{"compound": "Zr2Al3C4", "space_group": "P63/mmc", "system": "sheared by +1.5% between the [0001] and [11-20] axes", "method": "r²SCAN", "D(E) averaged from about 0.4 eV below to about 0.4 eV above EF [states/eV per atom]": 0.105, "E_strained − E_unstrained [meV per atom]": 1.476, "stress in shear [GPa]": 2.640}
{"compound": "Ti5MoN6", "space_group": "C2/m", "method": "LDA", "D(E) averaged from about 0.4 eV below to about 0.4 eV above EF [states/eV per atom]": 0.451}
{"compound": "TiTaSi2", "space_group": "Pm", "method": "PBE", "D(E) averaged from about 0.4 eV below to about 0.4 eV above EF [states/eV per atom]": 0.537}
{"compound": "Co11Pd3", "space_group": "P3m1", "system": "-1.2% (0001) biaxial strain", "method": "PBEsol", "D(E) averaged from about 0.4 eV below to about 0.4 eV above EF [states/eV per atom]": 0.891, "spin polarization near the Fermi level [%]": -60.36, "largest local spin magnetic moment μ_spin [Bohr magnetons]": 1.825, "E_strained − E_unstrained [meV per atom]": 4.980, "mean in-plane stress (negative in compression) [GPa]": -6.070}
{"compound": "ZrW2MoSe8", "space_group": "P-6m2", "method": "PBE+D3(BJ)", "D(E) averaged from about 0.4 eV below to about 0.4 eV above EF [states/eV per atom]": 0.188}
{"compound": "Sc2TeSe", "space_group": "P3m1", "system": "+1.6% biaxial strain in (0001), no Poisson relaxation", "method": "vdW-DF2", "remark": "doubtful: the average over energy may be far from the value at the Fermi level itself, and can even change the other way", "D(E) averaged from about 0.4 eV below to about 0.4 eV above EF [states/eV per atom]": 0.625}
{"compound": "HfMoN2", "space_group": "P-6", "method": "MS2", "D(E) averaged from about 0.4 eV below to about 0.4 eV above EF [states/eV per atom]": 0.171}
{"compound": "WCo2Al", "space_group": "Fm-3m", "system": "spins alternating (110) planes", "method": "SCAN", "D(E) averaged from about 0.4 eV below to about 0.4 eV above EF [states/eV per atom]": 0.436, "largest local spin magnetic moment μ_spin [Bohr magnetons]": 1.287}
{"compound": "Li8IrO6", "space_group": "R-3", "system": "at p = 2.5 GPa", "method": "r²SCAN", "D(E) averaged from about 0.4 eV below to about 0.4 eV above EF [states/eV per atom]": 0.247, "spin polarization near the Fermi level [%]": -54.00, "largest local spin magnetic moment μ_spin [Bohr magnetons]": 0.675}
{"compound": "Nb3W3C2N4", "space_group": "Cm", "system": "+2.25% biaxial strain in (001), no Poisson relaxation", "method": "optB88-vdW", "D(E) averaged from about 0.4 eV below to about 0.4 eV above EF [states/eV per atom]": 0.189}
{"compound": "Ni7Al2Pb2", "space_group": "P-6m2", "system": "on the lattice of Ni7Al2Ge2", "method": "LDA", "D(E) averaged from about 0.4 eV below to about 0.4 eV above EF [states/eV per atom]": 0.494}
{"compound": "Zr4HfS10", "space_group": "Immm", "method": "LDA", "D(E) averaged from about 0.4 eV below to about 0.4 eV above EF [states/eV per atom]": 0.345}